| Crystal | System | Method | Remark | Result |
|---|---|---|---|---|
| gas-phase dissociation Te(OH)(OEt) → Te(OEt) + OH | - | CCSD(T)//ωB97X-D3(BJ) | not checked against measurements | bond dissociation energy at 0 K 2.91 eV |
| polar orthorhombic (Pca21) Hf0.5Zr0.5O2 with Al on 6.25% of the cation sites, compensating vacancies on 1.56% of the O sites and uncompensated vacancies on 3.12% of the O sites | stress-free, one quasi-random Hf15Zr15Al2O61 cell, single domain, axis 1 the long one and 3 along the polarization as counted from fluorite | DFT-LDA | not checked against measurements; uncertain, as one strain is very soft | piezoelectric constant d33 -3.0 pm/V; piezoelectric constant d31 -0.9 pm/V; piezoelectric constant d32 -1.2 pm/V; piezoelectric constant d15 -0.8 pm/V; piezoelectric constant d24 12.0 pm/V |
| low-density amorphous structure of InGaZnO4 at 4.75 grams per cubic centimetre | O atom (bonded to 1 In and 2 Zn; 2.84 Å from the defect) at an O vacancy holding one H (charge +1; as H on metal; the missing O was bonded to 1 Ga and 2 Zn; nearest metals Ga at 1.8 Å, Zn at 2.1 Å, Zn at 2.8 Å, In at 3.1 Å and Ga at 3.7 Å) | LAK on r2SCAN geometries | such values missed their lab check; a learned potential made the glass | quadrupole coupling C_Q of ¹⁷O 4.95 MHz |
| CH3N(CH)CHCHN(CH2)CH2 on Ni-terminated δ-Ni2Si(100), indexed with b < a < c | - | r2SCAN+rVV10//rev-vdW-DF2 | the same calculation in rev-vdW-DF2 missed its lab check | formation energy (against CH4(g), NH3(g) and H2(g)) 7.46 eV |